Simulation summary

Q: What does PBEsol+U+V (U and V by linear response) give for Ti3VO8 in C222 (element: V)?
A: The largest magnetic moment on any atom calculated with PBEsol+U+V is 0.81 μ_B.

Q: What does PBEsol+U+V (U and V by linear response) give for Li₂Mn₃Si₂O₈ in P1 (element: Mn)?
A: The largest magnetic moment on any atom calculated with PBEsol+U+V is 4.11 μ_B.